formula; space group; case; functional; remark; result; observed
GaAlN2; #187; -; PBE0; -; calculated Eg 3.94 eV; -
trigonal GST147; -; -; rev-vdW-DF2; doubtful: the gap is so narrow that the bands may be crossed or inverted; calculated lowest direct band-gap energy E_dir 0.095 eV; -
WC-type niobium(III) nitride; #187; -; SevenNet-0 (machine-learned potential); -; ΔE relative to the WZ phase -244.3 meV/atom; -
Pt3Ni3Al2; #47; under biaxial strain of +2.4% in the (001) plane; PBE; -; calculated Eg 0.00 eV; -
CrSe2; -; sheet; PBE; not the ground state; E_vac − EF 5.52 eV; -
K5Sr2P3; #69; -; LDA; -; V/N 31.0 Å3/atom; -
KCdBi; #129; -; PBEsol; -; B0 22 GPa; -
In3GaAl2N6; #156; under biaxial strain of +1.5% in the (10-10) plane; PET-OMat-S (machine-learned potential); -; "energy difference ΔE with respect to the unstrained lattice 5.326 meV/atom; avg. in-plane stress (+ = tension) 4.136 GPa"; -
LiNbO2; P63/mmc; +2% biaxial strain in the (11-20) plane, other dimensions held; GW (G0W0@PBE); -; calculated Eg 2.27 eV; -
CdHgSeTe; #156; [0001], [11-20] shear strain component = +6.75%; Stillinger-Weber (force field); -; "energy difference ΔE with respect to the unstrained lattice 7.755 meV/atom; shear component of the stress tensor 1.186 GPa"; -
MgCdZn2O4; #1; -; PBE+D3(BJ); -; calculated Eg 0.96 eV; -
Bi3SbTe6; R3m; -2% biaxial strain in the (0001) plane; PET-MAD-S 1.6+D3(BJ) (machine-learned potential); -; V/N 33.7 Å3/atom; -
GeBi2Te4; #166; under biaxial strain of +2% in the (0001) plane; rev-vdW-DF2; -; calculated Eg 0.40 eV; unstrained GeBi2Te4 (R-3m): band gap 0.2 eV (0 K)
NaCu3O2; #166; -; GW (G0W0@LDA); -; calculated lowest direct band-gap energy E_dir 2.492 eV; -
RuCoSi4; #123; -; r²SCAN; -; calculated Eg 0.00 eV; -
SiGe5P8; #6; under 4 GPa pressure; r²SCAN; -; V/N 21.4 Å3/atom; -
InAl3N4; #8; +1% strain applied along the [001] axis; PBE+D3(BJ); -; effective mass of electrons 0.24 m0; -
Ge3Si3N8; P-6; +1.5% biaxial strain in the (0001) plane; PBEsol; -; avg. in-plane stress (+ = tension) 6.827 GPa; -
ZnGa4; #125; -; PBEsol; -; ΔHf 0.04 eV per atom; -
Al2TaNbO8; #30; under biaxial strain of +1.5% in the (100) plane; PBE; -; effective mass of electrons 1.10 m0; -
InAsO4 (indium orthoarsenate); #152; under biaxial strain of +0.8% in the (0001) plane; PBEsol; -; effective mass of electrons 0.38 m0; -
Ga2AlP3; #21; under biaxial strain of +3% in the (010) plane; PBE0@PBE; -; calculated lowest direct band-gap energy E_dir 2.681 eV; -
HfMoSi; #62; -; MACE-MPA-0 (machine-learned potential); -; V/N 16.5 Å3/atom; -
Ag2MnAlF7; Ima2; -; r²SCAN; -; maximum local spin moment 4.620 μ_B; -